LAK with a full core hole on r2SCAN geometries run on low-density a-InGaZnO4 (ρ = 4.75 g/cm³), O atom (of a hydroxyl; neighbours In at 2.06 Å (which has 4 O), In at 2.30 Å (5 O); H at 0.968 Å; 0.97 Å from the defect) at interstitial H (charge +1; as a hydroxyl; nearest metals In at 2.6 Å, In at 2.6 Å, Zn at 3.7 Å, Zn at 3.7 Å and Zn at 3.8 Å), broadening = 1 eV, energy calibrated to expt. ZnO peak (remark: not checked against measurements; a learned potential made the glass) finished: cross section at the 1st of 3 maxima in the O K-edge NEXAFS spectrum = 1.35 Mb, X-ray absorption cross-section σ at the 2nd of 3 O K-edge peaks = 0.73 Mb, σ_peak (O K-edge XAS, peak 3 of 3) = 0.52 Mb